Task: estimate the r2SCAN+rVV10 result for a shorted capacitor of tetragonal (P4mm) BaTiO3 (001) between SrO-ended SrRuO3(001) electrodes (17 cation planes thick, ending in TiO2, at -2.2% biaxial strain, cubic perovskite SrRuO3 strained to fit the film, abrupt single-domain model, at the interface that the polarization points away from) (remark: not checked against measurements).
Answer: distance between the film's outermost cation plane and the first electrode plane 2.02 Å, first-layer buckling of the electrode 0.13 Å, total Bader charge in the interface-side half of the electrode slab 1.85 e/nm², mean Bader charge q<sub>Bader</sub> of the film's outermost O -1.30 e and furthest extent of the film's oxygen beyond its last cation layer towards the electrode 0.15 Å

Task: estimate the r2SCAN+rVV10 result for a shorted metal-ferroelectric-metal structure of Pca2_1 Hf<sub>0.5</sub>Zr<sub>0.5</sub>O<sub>2</sub>(001) with Mo(110) as top and bottom electrodes (8 cation planes thick, ordered alloy, bcc Mo strained to fit the film, abrupt single-domain model, polarization counted from cubic fluorite, with 1/6 O removed for each outermost cation at its top interface, polarized toward the top interface, at the interface that the polarization points toward) (remark: not checked against measurements; the film reconstructed here).
Answer: distance between the film's outermost cation plane and the first electrode plane 2.52 Å, first-layer buckling of the electrode 0.32 Å, total Bader charge in the interface-side half of the electrode slab -0.78 e/nm², mean Bader charge q<sub>Bader</sub> of the film's outermost O -1.27 e and furthest extent of the film's oxygen beyond its last cation layer towards the electrode 0.81 Å

Task: estimate the r2SCAN+rVV10 result for a shorted capacitor of polar (Pca21) Hf0.5Zr0.5O2 (111) between Ru(0001) electrodes (6 cation planes thick, ordered alloy, hcp Ru strained to fit the film, abrupt single-domain model, polarization counted from cubic fluorite, with 1 O added for each outermost cation at its top interface, polarized away from the top interface, at the interface that the polarization points toward) (remark: not checked against measurements).
Answer: distance between the film's outermost cation plane and the first electrode plane 2.84 Å, first-layer buckling of the electrode 0.16 Å, total Bader charge in the interface-side half of the electrode slab -0.50 e/nm², mean Bader charge q<sub>Bader</sub> of the film's outermost O -1.27 e and furthest extent of the film's oxygen beyond its last cation layer towards the electrode 0.82 Å